C$_{2}$H$_{12}$N$_{2}$O$_{7}$P$_{2}$ (P-1) by r2SCAN+rVV10 -> m*$_{DOS}$ (electrons) 0.75 m₀, conduction-band effective DOS at room temperature 1.6e+19 per cm³, CB1–CB2 separation 1.14 eV, hole eff. mass 11 m₀, valence-band density-of-states effective mass 12 m₀, effective density of states in the valence band at room temperature 1.1e+21 per cm³
Pm2ScRhO6 (P21/c) by DFT (r2SCAN) -> m*$_{DOS}$ (electrons) 2.4 m₀, conduction-band effective DOS at room temperature 9.2e+19 per cm³, CB1–CB2 separation 0.00 eV, hole eff. mass 3.7 m₀, valence-band density-of-states effective mass 4.7 m₀, effective density of states in the valence band at room temperature 2.5e+20 per cm³
LiAgBa2Br6 (P21/c) by r2SCAN+rVV10 -> m*$_{DOS}$ (electrons) 0.42 m₀, conduction-band effective DOS at room temperature 6.8e+18 per cm³, CB1–CB2 separation 0.73 eV, hole eff. mass 3.6 m₀, valence-band density-of-states effective mass 4.9 m₀, effective density of states in the valence band at room temperature 2.7e+20 per cm³
InLa$_{2}$NiO$_{6}$ (P2$_{1}$/c) by r2SCAN+U -> m*$_{DOS}$ (electrons) 3.6 m₀, conduction-band effective DOS at room temperature 1.7e+20 per cm³, energy separation to the next conduction band of the same spin 0.00 eV, opposite-spin CB edge relative to the overall CB minimum 1.55 eV, hole eff. mass 1.2 m₀, valence-band density-of-states effective mass 0.99 m₀
H$_{7}$Li$_{3}$Tc (P1) by DFT (r2SCAN) -> m*$_{DOS}$ (electrons) 5.1 m₀, conduction-band effective DOS at room temperature 2.9e+20 per cm³, energy separation to the next conduction band of the same spin 1.81 eV, hole eff. mass 7.1 m₀, valence-band density-of-states effective mass 8.6 m₀, effective density of states in the valence band at room temperature 6.3e+20 per cm³
SrCa3S4 (P4/mmm) by DFT (r2SCAN) -> m*$_{DOS}$ (electrons) 1.0 m₀, conduction-band effective DOS at room temperature 2.6e+19 per cm³, CB1–CB2 separation 0.00 eV, hole eff. mass 0.90 m₀, valence-band density-of-states effective mass 1.7 m₀, effective density of states in the valence band at room temperature 5.4e+19 per cm³
Ba$_{6}$Bi$_{2}$O$_{18}$Te$_{3}$ (Immm) by DFT (r2SCAN) -> m*$_{DOS}$ (electrons) 0.86 m₀, conduction-band effective DOS at room temperature 2e+19 per cm³, CB1–CB2 separation 0.24 eV, hole eff. mass 0.80 m₀, valence-band density-of-states effective mass 1.2 m₀, effective density of states in the valence band at room temperature 3.4e+19 per cm³
AuKTe (Pmma) by r2SCAN+rVV10 -> m*$_{DOS}$ (electrons) 0.73 m₀, conduction-band effective DOS at room temperature 1.6e+19 per cm³, CB1–CB2 separation 1.12 eV, hole eff. mass 0.51 m₀, valence-band density-of-states effective mass 0.76 m₀, effective density of states in the valence band at room temperature 1.7e+19 per cm³
pyrite-type nickel disulfide by DFT (r2SCAN) -> m*$_{DOS}$ (electrons) 2.0 m₀, conduction-band effective DOS at room temperature 7.2e+19 per cm³, energy separation to the next conduction band of the same spin 0.20 eV, hole eff. mass 0.87 m₀, valence-band density-of-states effective mass 1.7 m₀, effective density of states in the valence band at room temperature 5.5e+19 per cm³
CuNpO$_{8}$Pb$_{2}$ (C2/m) by DFT (r2SCAN) -> m*$_{DOS}$ (electrons) 1.7 m₀, conduction-band effective DOS at room temperature 5.8e+19 per cm³, energy separation to the next conduction band of the same spin 0.47 eV, hole eff. mass 3.3 m₀, valence-band density-of-states effective mass 4.8 m₀, effective density of states in the valence band at room temperature 2.6e+20 per cm³
PaP2S6 (P42/m) by r2SCAN+rVV10 -> m*$_{DOS}$ (electrons) 9.0 m₀, conduction-band effective DOS at room temperature 6.8e+20 per cm³, energy separation to the next conduction band of the same spin 0.00 eV, opposite-spin CB edge relative to the overall CB minimum 0.41 eV, hole eff. mass 6.1 m₀, valence-band density-of-states effective mass 2.6 m₀
MnNiO$_{4}$Zn (P4$_{1}$22) by r2SCAN+U -> m*$_{DOS}$ (electrons) 1.1 m₀, conduction-band effective DOS at room temperature 3e+19 per cm³, energy separation to the next conduction band of the same spin 0.00 eV, opposite-spin CB edge relative to the overall CB minimum 0.85 eV, hole eff. mass 1.9 m₀, valence-band density-of-states effective mass 3.2 m₀
CsI$_{4}$K$_{2}$Rb (P2/m) by r2SCAN+rVV10 -> m*$_{DOS}$ (electrons) 0.34 m₀, conduction-band effective DOS at room temperature 5e+18 per cm³, CB1–CB2 separation 0.45 eV, hole eff. mass 2.5 m₀, valence-band density-of-states effective mass 3.8 m₀, effective density of states in the valence band at room temperature 1.9e+20 per cm³
CeAcBeN3 (P21/m) by DFT (r2SCAN) -> m*$_{DOS}$ (electrons) 1.2 m₀, conduction-band effective DOS at room temperature 3.2e+19 per cm³, CB1–CB2 separation 0.22 eV, hole eff. mass 1.2 m₀, valence-band density-of-states effective mass 2.6 m₀, effective density of states in the valence band at room temperature 1e+20 per cm³
Na4CrSbO6 (C2) by r2SCAN+U -> m*$_{DOS}$ (electrons) 0.50 m₀, conduction-band effective DOS at room temperature 9e+18 per cm³, energy separation to the next conduction band of the same spin 0.67 eV, hole eff. mass 20 m₀, valence-band density-of-states effective mass 12 m₀, effective density of states in the valence band at room temperature 1.1e+21 per cm³
CdCl$_{5}$CoTl (C2/c) by r2SCAN+U+rVV10 -> m*$_{DOS}$ (electrons) 6.3 m₀, conduction-band effective DOS at room temperature 3.9e+20 per cm³, energy separation to the next conduction band of the same spin 0.00 eV, hole eff. mass 2.5 m₀, valence-band density-of-states effective mass 2.1 m₀, effective density of states in the valence band at room temperature 7.8e+19 per cm³
silver aluminum sulfide (Pna2$_{1}$) by DFT (r2SCAN) -> m*$_{DOS}$ (electrons) 0.25 m₀, conduction-band effective DOS at room temperature 3.1e+18 per cm³, CB1–CB2 separation 1.18 eV, hole eff. mass 2.5 m₀, valence-band density-of-states effective mass 7.3 m₀, effective density of states in the valence band at room temperature 5e+20 per cm³
Ba4Sr2Y3Sb3O18 (P1) by DFT (r2SCAN) -> m*$_{DOS}$ (electrons) 0.45 m₀, conduction-band effective DOS at room temperature 7.6e+18 per cm³, CB1–CB2 separation 0.23 eV, hole eff. mass 2.8 m₀, valence-band density-of-states effective mass 8.6 m₀, effective density of states in the valence band at room temperature 6.3e+20 per cm³
rubidium gadolinium bis(molybdate) (P-3m1) by DFT (r2SCAN) -> m*$_{DOS}$ (electrons) 1.7 m₀, conduction-band effective DOS at room temperature 5.6e+19 per cm³, energy separation to the next conduction band of the same spin 0.00 eV, opposite-spin CB edge relative to the overall CB minimum 0.14 eV, hole eff. mass 5.8 m₀, valence-band density-of-states effective mass 13 m₀
Mg2FeTaO6 (P21/m) by r2SCAN+U -> m*$_{DOS}$ (electrons) 9.7 m₀, conduction-band effective DOS at room temperature 7.6e+20 per cm³, energy separation to the next conduction band of the same spin 0.00 eV, hole eff. mass 4.5 m₀, valence-band density-of-states effective mass 6.4 m₀, effective density of states in the valence band at room temperature 4.1e+20 per cm³
F$_{7}$LaMn (P2$_{1}$/c) by r2SCAN+U -> m*$_{DOS}$ (electrons) 20 m₀, conduction-band effective DOS at room temperature 2.2e+21 per cm³, energy separation to the next conduction band of the same spin 0.00 eV, valence-band density-of-states effective mass 22 m₀, effective density of states in the valence band at room temperature 2.5e+21 per cm³, spacing between the uppermost valence band and the next one of like spin 0.00 eV
RbPrS2 (R-3m) by r2SCAN+rVV10 -> m*$_{DOS}$ (electrons) 1.4 m₀, conduction-band effective DOS at room temperature 4e+19 per cm³, CB1–CB2 separation 2.45 eV, hole eff. mass 0.96 m₀, valence-band density-of-states effective mass 1.8 m₀, effective density of states in the valence band at room temperature 6.3e+19 per cm³
GeMnO$_{6}$Rh (P4$_{2}$nm) by r2SCAN+U -> m*$_{DOS}$ (electrons) 7.3 m₀, conduction-band effective DOS at room temperature 4.9e+20 per cm³, energy separation to the next conduction band of the same spin 0.00 eV, opposite-spin CB edge relative to the overall CB minimum 1.07 eV, hole eff. mass 3.1 m₀, valence-band density-of-states effective mass 5.6 m₀
CuP3O9 (Cc) by DFT (r2SCAN) -> m*$_{DOS}$ (electrons) 7.5 m₀, conduction-band effective DOS at room temperature 5.1e+20 per cm³, energy separation to the next conduction band of the same spin 0.00 eV, hole eff. mass 3.7 m₀, valence-band density-of-states effective mass 2.8 m₀, effective density of states in the valence band at room temperature 1.2e+20 per cm³
Bi$_{5}$Fe$_{2}$O$_{12}$ (C2/m) by r2SCAN+U -> m*$_{DOS}$ (electrons) 4.5 m₀, conduction-band effective DOS at room temperature 2.4e+20 per cm³, energy separation to the next conduction band of the same spin 0.04 eV, hole eff. mass 2.4 m₀, valence-band density-of-states effective mass 2.4 m₀, effective density of states in the valence band at room temperature 9.3e+19 per cm³
YAuTe$_{2}$ (Ima2) by r2SCAN+rVV10 -> m*$_{DOS}$ (electrons) 0.79 m₀, conduction-band effective DOS at room temperature 1.8e+19 per cm³, CB1–CB2 separation 0.07 eV, hole eff. mass 0.37 m₀, valence-band density-of-states effective mass 2.4 m₀, effective density of states in the valence band at room temperature 9.5e+19 per cm³
PmRb$_{3}$S$_{6}$Sm$_{2}$ (C2/m) by r2SCAN+rVV10 -> m*$_{DOS}$ (electrons) 1.4 m₀, conduction-band effective DOS at room temperature 3.9e+19 per cm³, CB1–CB2 separation 0.38 eV, hole eff. mass 0.90 m₀, valence-band density-of-states effective mass 1.8 m₀, effective density of states in the valence band at room temperature 6e+19 per cm³
TbAgSe2 (I41md) by DFT (r2SCAN) -> m*$_{DOS}$ (electrons) 0.23 m₀, conduction-band effective DOS at room temperature 2.7e+18 per cm³, CB1–CB2 separation 0.24 eV, hole eff. mass 0.49 m₀, valence-band density-of-states effective mass 1.7 m₀, effective density of states in the valence band at room temperature 5.4e+19 per cm³
Rb$_{2}$KTlBr$_{4}$ (P2/m) by r2SCAN+rVV10 -> m*$_{DOS}$ (electrons) 0.70 m₀, conduction-band effective DOS at room temperature 1.5e+19 per cm³, CB1–CB2 separation 0.76 eV, hole eff. mass 3.7 m₀, valence-band density-of-states effective mass 6.8 m₀, effective density of states in the valence band at room temperature 4.5e+20 per cm³
Bi$_{2}$KRbSr$_{2}$ (P4mm) by r2SCAN+rVV10 -> m*$_{DOS}$ (electrons) 0.19 m₀, conduction-band effective DOS at room temperature 2.2e+18 per cm³, CB1–CB2 separation 1.25 eV, hole eff. mass 4.1 m₀, valence-band density-of-states effective mass 4.1 m₀, effective density of states in the valence band at room temperature 2.1e+20 per cm³
barium oxychloride (P6$_{3}$mc) by r2SCAN+rVV10 -> m*$_{DOS}$ (electrons) 0.54 m₀, conduction-band effective DOS at room temperature 9.9e+18 per cm³, CB1–CB2 separation 0.14 eV, hole eff. mass 11 m₀, valence-band density-of-states effective mass 14 m₀, effective density of states in the valence band at room temperature 1.3e+21 per cm³
CeNa$_{8}$O$_{18}$Si$_{6}$ (R-3m) by DFT (r2SCAN) -> m*$_{DOS}$ (electrons) 32 m₀, conduction-band effective DOS at room temperature 4.5e+21 per cm³, CB1–CB2 separation 0.26 eV, hole eff. mass 7.5 m₀, valence-band density-of-states effective mass 13 m₀, effective density of states in the valence band at room temperature 1.2e+21 per cm³